Simulation summary

AgNaIn2Te4 (I-42m) (on the lattice of AgCuIn2Te4) was studied in r²SCAN, where its average nearest-neighbor distance ⟨d$_{NN}$⟩ equals 2.721 Å and its ⟨d$_{NN}$⟩ (Na site, 4-fold coordination) equals 2.810 Å.
Within HSE06, AgSbSe (No. 62) (ε = +1.6% along [001], all other strain components zero) is found to have an average nearest-neighbor distance ⟨d$_{NN}$⟩ of 2.594 Å, a shortest Sb nearest-neighbour distance of 2.555 Å and a largest Sb–ligand distance in the first coordination shell of 2.896 Å.
Within PBEsol, TiMo2Co (Imm2) (spins up-down-up-down) is found to have an average nearest-neighbor distance ⟨d$_{NN}$⟩ of 2.584 Å.
Ca3Ag2Sn (P4/mmm) (on the lattice of Ca3Ag2Ga) was studied in r²SCAN, where its average nearest-neighbor distance ⟨d$_{NN}$⟩ equals 3.163 Å and its ⟨d$_{NN}$⟩ (Sn site, 8-fold coordination) equals 3.258 Å.
CoNiSi$_2$ (No. 4) (cell parameters taken from CoPtSi$_2$) was studied in r²SCAN, where its average nearest-neighbor distance ⟨d$_{NN}$⟩ equals 2.346 Å and its ⟨d$_{NN}$⟩ (Ni site, 13-fold coordination) equals 2.659 Å.
LaY$_2$Co$_4$Pb$_2$ (No. 12) (cell parameters taken from LaY$_2$Co$_4$Ga$_2$) was studied in r²SCAN, where its average nearest-neighbor distance ⟨d$_{NN}$⟩ equals 2.523 Å and its ⟨d$_{NN}$⟩ (Pb site, 5-fold coordination) equals 2.538 Å.
CrIr$_3$ (No. 221) (+2.25% [110]/[001] shear strain) was studied in PBEsol, where its average nearest-neighbor distance ⟨d$_{NN}$⟩ equals 2.648 Å, its shortest Cr nearest-neighbour distance equals 2.648 Å and its largest Cr–ligand distance in the first coordination shell equals 2.691 Å.
Within r²SCAN, diniobium carbide (No. 164) (+1.2% [1$\bar{1}$00]/[11$\bar{2}$0] shear strain) is found to have an average nearest-neighbor distance ⟨d$_{NN}$⟩ of 2.189 Å, a shortest Nb nearest-neighbour distance of 2.189 Å and a largest Nb–ligand distance in the first coordination shell of 2.206 Å.
Sc$_5$IrIn$_4$ (No. 123) (under biaxial strain of +1% in the (001) plane, other dimensions fixed) was studied in r²SCAN, where its average nearest-neighbor distance ⟨d$_{NN}$⟩ equals 3.036 Å, its shortest In nearest-neighbour distance equals 3.132 Å and its largest In–ligand distance in the first coordination shell equals 3.244 Å.
Within HSE06+D3, fluorosilane (No. 14) (+1.5% [001]/[010] shear strain) is found to have an average nearest-neighbor distance ⟨d$_{NN}$⟩ of 1.504 Å, a shortest H nearest-neighbour distance of 1.472 Å and a largest H–ligand distance in the first coordination shell of 1.474 Å.
Zn$_3$Cd$_3$S$_5$Se (No. 1) (cell parameters taken from Mg$_3$Zn$_3$S$_5$Se) was studied in r²SCAN, where its average nearest-neighbor distance ⟨d$_{NN}$⟩ equals 2.353 Å and its ⟨d$_{NN}$⟩ (Cd site, 4-fold coordination) equals 2.514 Å.
Within r²SCAN, tantalum carbide (No. 189) (under biaxial strain of -3% in the (10$\bar{1}$0) plane, other dimensions fixed) is found to have an average nearest-neighbor distance ⟨d$_{NN}$⟩ of 2.122 Å, a shortest C nearest-neighbour distance of 2.106 Å and a largest C–ligand distance in the first coordination shell of 2.163 Å.